{"formula": "N-doped tetragonal (P42/nmc) Hf₀.₅Zr₀.₅O₂ with N on 6.25% of anion sites and charge-compensating O vacancies on 3.12% of O sites", "case": "stress-free, one quasi-random Hf16Zr16O58N4 cell", "xc": "r2SCAN+rVV10", "remark": "this method missed its lab check; the tetragonal cell is distorted, and is tetragonal only on average; the cell is held, and may deform if free", "mean static permittivity (at fixed strain)": 38.0, "lowest principal static permittivity (at fixed strain)": 22.4, "middle principal static permittivity (at fixed strain)": 45.2, "highest principal static permittivity (at fixed strain)": 46.4}
{"formula": "Ir (iridium)", "sg": "Fm-3m", "case": "(553) surface plane, unreconstructed, vicinal to (111)", "xc": "r2SCAN+rVV10 on rescaled PBEsol geometries", "remark": "not checked against measurements", "surface energy [J/m²]": 3.18}
{"formula": "In₃Rh₂Ti₃", "sg": "P-62m", "case": "r2SCAN structure", "xc": "r2SCAN + Boltzmann transport with a constant mean free path", "remark": "this method missed its lab check; a component's sign depends on the scattering that is assumed; so anisotropic that a polycrystal's value can lie far from the mean", "ordinary weak-field Hall coefficient at 295 K (negative if electron-like) (field along a) [×10⁻¹⁰ m³/C]": -2.04, "ordinary weak-field Hall coefficient at 295 K (negative if electron-like) (field along c) [×10⁻¹⁰ m³/C]": -25.4, "ordinary weak-field Hall coefficient at 295 K (negative if electron-like) (averaged over directions) [×10⁻¹⁰ m³/C]": -9.84}
{"formula": "gaseous Ni(OAc)⁺", "case": "triplet, cation of: (acetato)nickel", "xc": "r2SCAN-D4//ωB97X-D3(BJ)", "remark": "the singlet is spin-contaminated, so the true gap may differ much", "electronic energy of the singlet relative to the triplet [eV]": 0.22}
{"formula": "CsCl-type RuAl Σ3 (111)[11̄0] symmetric tilt boundary with Cl replacing Al", "case": "solute coverage 3.24 atoms/nm²", "xc": "r²SCAN", "shortest Cl-Ru distance [Å]": 2.31, "shortest Cl-Al distance [Å]": 2.86, "Bader charge of the Cl solute [e]": -0.52, "expansion normal to the boundary, relative to the clean one [Å]": 0.05}
{"formula": "amorphous InGaZnO₄ generated with a cooling rate of 3 K/ps", "case": "O atom (bonded to 1 In and 3 Zn; 3.30 Å from the defect) at an O vacancy (charge 0; the missing O was bonded to 1 Ga and 3 Zn; nearest metals Ga at 1.6 Å, Zn at 1.8 Å, Zn at 1.8 Å, Zn at 3.1 Å and Ga at 3.4 Å)", "xc": "r²SCAN", "remark": "such values missed their lab check; a learned potential made the glass", "quadrupole coupling C_Q of ¹⁷O [MHz]": 2.17, "field-gradient asymmetry η": 0.66}
{"formula": "a free-standing (-111) film of 3 cation layers cut from monoclinic (P21/c) ZrO2", "case": "in-plane lattice relaxed, with areas as cut, bare", "xc": "r2SCAN+rVV10", "remark": "not checked against measurements; the k-mesh can miss a band edge", "ionisation energy (mean of both faces) [eV]": 6.93, "electron affinity (mean of both faces) [eV]": 2.85, "calculated band gap (counting any surface states) [eV]": 4.08}
{"formula": "Cl_O defect in a-In-Ga-Zn-O with a cation ratio of In:Ga:Zn = 3:1:1", "case": "at an O site originally bonded to Zn at 2.07 Å, In at 2.12 Å, In at 2.16 Å, In at 2.22 Å, Fermi level at the conduction band minimum, against ½Cl2 and ½O2", "xc": "HSE", "remark": "a learned potential made the glass; not checked against measurements; one site in one model; the ion has left its site, so it's more like an interstitial near a neutral vacancy", "formation energy (charge -1) [eV]": 4.18}
{"formula": "Mo3Si", "sg": "Pm-3n", "case": "O trapped at a vacancy of Si, O next to 4 Mo, one Mo atom moved from its own site to a site of Si, including the vacancy's formation, O taken from O2 gas, removed Si referred to the pure element", "xc": "RPBE on rescaled r2SCAN geometries", "remark": "not checked against measurements", "solution energy (without zero-point energy) [eV]": 2.28, "solution energy (with zero-point energy from r2SCAN) [eV]": 2.33}
{"formula": "amorphous Al₂O₃ surface bearing 7.2 OH groups per nm²", "case": "reaction O-H* + MoO2Br2 → O-MoOBr2(OH)*, 1.11 nm² cell", "xc": "optB88-vdW//r2SCAN+rVV10", "remark": "r2SCAN+rVV10 missed its lab check on barriers; one patch of a glass that a learned potential made; the slab has a lower form", "transition-state energy (relative to the separated reactants) [eV]": -0.75}
{"formula": "Si(100)-(2×1) passivated with one H per dimer atom (two per dimer)", "case": "etch step (*Si)SiF3 + F2(g) → *SiF + SiF4(g) (F2 breaking the last Si-Si back bond; once the site has reacted with 2 HF), 1.18 nm² cell", "xc": "r2SCAN+rVV10", "zero-point correction to the reaction energy (from the separated reactants to the separated products) [eV]": 0.06}
{"formula": "silicon oxidation by aqueous H₂O₂ in the cluster approximation (Si-Si bond of Si(SiH₃)F₂-SiH₃)", "case": "3 further explicit waters, etchant at 1 mol/L, multistep oxidation", "xc": "LC-ωPBE-D3(BJ)/SMD//B3LYP-D4", "remark": "this method missed its lab check", "Gibbs energy of the reactant complex relative to the separated reactants (25 °C) [kJ/mol]": 26.2, "Gibbs energy of the first transition state relative to the separated reactants (Si-O forms and H transfer, 25 °C) [kJ/mol]": 40.1, "Gibbs energy of the intermediate relative to the separated reactants (adduct, 25 °C) [kJ/mol]": 39.5, "Gibbs energy of the second transition state relative to the separated reactants (Si-O forms, Si-Si breaks, O-O breaks and H transfer, 25 °C) [kJ/mol]": 79.6, "Gibbs energy of the product complex relative to the separated reactants (25 °C) [kJ/mol]": -514.7}
{"formula": "second transition state in the aqueous cleavage of the Si-Ge bond of Si(GeH3)(OH)2-GeH3 (a cluster model of SiGe) by HF with HCl", "case": "3 further explicit waters, etchant at 1 mol/L, its parts already together, associative path; at this point: Si-Ge breaks", "xc": "B3LYP-D4/C-PCM", "Si-Ge distance (bond to the leaving group) [Å]": 3.259, "magnitude of the imaginary frequency [cm-1]": 71}
{"formula": "polar orthorhombic (Pca21) ZrO2 with Ce on 6.25% of the cation sites", "case": "clamped to the polar phase's (111) plane at 0% biaxial strain, in its own lowest orientation, one quasi-random Zr30Ce2O64 cell", "xc": "r2SCAN+rVV10", "remark": "not checked against measurements", "energy relative to the polar Pca21 film [meV per formula unit]": 0.0}
{"formula": "CH₂N* on Al-terminated θ-CuAl₂(001)", "xc": "rev-vdW-DF2", "net Bader charge on the adsorbate [e]": -2.07, "work function change on adsorption (one adsorbate per 1.46 nm²) [eV]": 0.06, "highest harmonic wavenumber of the adsorbate [cm-1]": 2961}
{"formula": "gaseous IrCp(CO)(NCMe)⁺", "case": "doublet, cation of: (acetonitrile)(carbonyl)(cyclopentadienyl)iridium", "xc": "ωB97X-D3(BJ)", "Hirshfeld charge on the Ir atom [e]": 0.21, "Hirshfeld charge on the cyclopentadienyl ligand [e]": 0.36, "Hirshfeld charge on the carbonyl ligand [e]": 0.10, "Hirshfeld charge on the acetonitrile ligand [e]": 0.33, "Hirshfeld spin population on the Ir atom": 0.54, "Hirshfeld spin population on the cyclopentadienyl ligand": 0.28}
{"formula": "gas-phase reaction SiI4 + H2O → SiI3(OH) + HI", "xc": "ωB97M-V//PBE0-D3(BJ)", "remark": "not checked against measurements; the barrier from the reactants' complex may be much higher", "activation enthalpy at 298 K (one step, from separated reactants) [kJ/mol]": 73.8, "Gibbs energy of activation at 298 K and 1 bar (one step, from separated reactants) [kJ/mol]": 115, "Gibbs energy of activation at 500 K and 1 bar (one step, from separated reactants) [kJ/mol]": 143, "Gibbs energy of activation at 700 K and 1 bar (one step, from separated reactants) [kJ/mol]": 171}
{"formula": "ZrN", "sg": "Fm-3m", "case": "W migration by the interstitial mechanism", "xc": "HSE06 on r2SCAN geometries", "remark": "not checked against measurements; a hybrid on so coarse a k-mesh is unreliable in a metal", "migration barrier (in all three dimensions) [eV]": 1.80}
{"formula": "O₂ adsorbate on a substrate-free WSe₂ monolayer", "case": "coverage 0.66 per nm², intact", "xc": "RPBE-D3//r2SCAN+rVV10", "remark": "not checked against measurements", "adsorption energy (negative if bound) [eV]": -0.10}
{"formula": "SiN(C(CH₃)(NCH₃))(CH₃)* on CoSi₂(111) (Si-terminated)", "xc": "r2SCAN+rVV10//rev-vdW-DF2", "remark": "the same calculation in rev-vdW-DF2 missed its lab check", "formation energy (against CH4(g), NH3(g), SiH4(g) and H2(g)) [eV]": 2.47}
{"formula": "amorphous In2O3", "case": "O atom (bonded to 3 In at 2.04 to 2.18 Å), defect-free, quenched sample 1", "xc": "LAK on r2SCAN geometries", "remark": "such values missed their lab check; a learned potential made the glass", "quadrupole coupling C_Q of ¹⁷O [MHz]": 3.11}
{"formula": "AlF₂I(ads) → AlFI(ads) + F(ads) on IrAl(110) with mixed Al/Ir termination", "xc": "harmonic transition-state theory on optB88-vdW//rev-vdW-DF2", "remark": "the same calculation in rev-vdW-DF2 missed its lab check on barriers", "log10 of the backward rate constant in s⁻¹ (300 °C, per site at unit coverages)": 10.9, "log10 of the reaction probability per collision from the gas (300 °C)": 0.0}
{"formula": "4H-SiC(0001), with one OH on each top Si atom", "case": "MoCl5 adsorbed, 0.98 nm² cell", "xc": "r2SCAN+rVV10", "remark": "not checked against measurements; on the hexagonally stacked one of this polytype's two terraces", "molecular adsorption energy (negative if bound) [eV]": -0.49}
{"formula": "amorphous TiO₂ surface bearing 4.1 OH groups per nm²", "case": "MoO2Cl2 adsorbed on a full inhibitor layer of aniline (bound by aniline + OH* → C6H6N* + H2O; 2.7 per nm²), less one molecule per cell,, 1.46 nm² cell", "xc": "HSE06-D3(BJ)//r2SCAN+rVV10", "remark": "not checked against measurements; one patch of a glass that a learned potential made", "molecular adsorption energy (negative if bound) [eV]": -1.56}